Calculated properties

Ni₂RhSc₈ (C2/m)
functional: r2SCAN
remark: metallic, and in good metals electrons carry most of the heat
B/G: 2.66
longitudinal sound velocity v_L: 5.29 km s⁻¹
shear-wave speed c_s: 2.65 km s⁻¹
average sound velocity: 2.97 km s⁻¹
θ_D: 327 K
κ_L,min: 0.81 W/(m·K)

Br₆SnZr (C2/m)
functional: r2SCAN+rVV10
V/N: 32.7 Å³/atom

Rb3Tl3SnO8 (R-3m)
functional: r2SCAN
electric field gradient (EFG) V_zz at tin nuclei: 5.32 ×10²¹ V/m²
asymmetry parameter of the electric field gradient at Sn: 0.00

PdPtV₂ (P4/mmm)
functional: r2SCAN
resistivity–mean free path product along the worst axis: 10.4 ×10⁻¹⁶ Ω m²